{"formula": "ordered HfSnSe1.5S2.5", "sg": "Cm", "xc": "HSE06+D3(BJ)", "volume [A^3/atom]": 22.8}
{"formula": "TiPtNiZn", "sg": "I-4m2", "case": "-1.5% uniaxial strain along [100]", "xc": "DFT-LDA", "volume [A^3/atom]": 13.0}
{"formula": "CaHgI2", "sg": "R-3m", "xc": "PET-OMat-S (machine-learned potential)", "volume [A^3/atom]": 48.6}
{"formula": "TaW2MoCo2", "sg": "Fmm2", "xc": "HSE", "volume [A^3/atom]": 14.1}